Calculated properties

With DFT (r2SCAN), we obtain for BaPt2S3 [P41212, #92] a ΔHf of -1.17 eV per atom.

With DFT (r2SCAN), we obtain for Na2NiBeGa4As3 [R3m, #160] a ΔHf of -0.44 eV per atom.

With DFT (r2SCAN), we obtain for Hg2Sb2O7 [C2/c, #15] a ΔHf of -1.16 eV per atom.

With r2SCAN+rVV10, we obtain for Hf3Te2Se4 [P31m, #157] a ΔHf of -1.35 eV per atom.